Calculated properties

[DFT-r2SCAN] MgPdRh₂O₆ (space group Cmmm): average Bader volume of Mg = 5.3 Å3, average Bader volume of Pd = 14.7 Å3, average Bader volume of Rh = 11.3 Å3, average Bader volume of O = 11.2 Å3
[r2SCAN+U] CuCr2WO8 (space group Cmmm): average Bader volume of Cu = 8.4 Å3, average Bader volume of Cr = 7.0 Å3, average Bader volume of W = 8.4 Å3, average Bader volume of O = 11.5 Å3